Calculated properties

Crystal & System & Theory & Remark & Result \\
\hline
aqueous hydrolysis of the silicon model compound Si(SiH$_{3}$)F$_{2}$-SiH$_{3}$ at the Si-Si bond & associative pathway in pure water, 6 extra explicit H2O & B3LYP-D4/C-PCM & this method missed its lab check & Gibbs free energy increase at 25 °C between the two points that define the ωB97M-V barrier 81.4 kJ/mol \\
W(110) with 0.9 Cl/nm² on the terrace & etch step *WCl2 + *Cl → WCl3(g) (the W is an adatom, and takes Cl from the terrace), 1.13 nm^2 surface supercell & transition-state theory on r2SCAN+rVV10 & not checked against measurements; a higher saddle may lie on the way; the products lie above the transition state & lg(k/s⁻¹) for passage over the barrier at 25 °C -11.0; lg(k/s⁻¹) for passage over the barrier at 250 °C -0.6; lg(k/s⁻¹) for passage over the barrier at 600 °C 4.9 \\
alpha-GaN & complex formed by fluorine replacing nitrogen and arsenic replacing nitrogen, μ$_{tot}$(q = +1) = 1 μB, μ$_{tot}$(q = 0) = 0 μB & HISS & one charge is never the lowest (negative U) & ΔQ (+1/0) 3.29 amu^½ Å; largest shift in atomic position between the relaxed +1 and 0 charge states 0.31 angstrom \\
SiH$_{4}$(a) → SiH$_{3}$(a) + H(a) on Si-terminated t-WSi$_{2}$(112) predosed to a coverage of 8.0 Cl atoms/nm² & cell cross-section 1.24 nm^2 & r2SCAN+rVV10//rev-vdW-DF2 & the same calculation in rev-vdW-DF2 missed its lab check on clean surfaces' barriers; the layer has a lower arrangement that the search missed; the surface itself rearranges; counts from the reactant's rearranged layer; may include a further rebuilding of the surface & apparent activation barrier, referenced to the gas-phase reactant 1.41 eV; ΔE$_{TS}$ relative to the clean surface (gas-phase reference for both) 1.27 eV \\